First-principles data

PBEsol on rescaled r2SCAN geometries predicts that N trapped at a vacancy of Nb in NbC (Fm-3m) (N next to 5 Nb, host C displaced off the lattice sites) (remark: not checked against measurements) has a vacancy trapping energy of interstitial nitrogen neglecting zero-point energy (positive when trapping is favorable) of 4.16 eV and a N–vacancy binding energy (relative to interstitial N, positive for attraction, with r2SCAN ZPE correction) of 4.16 eV.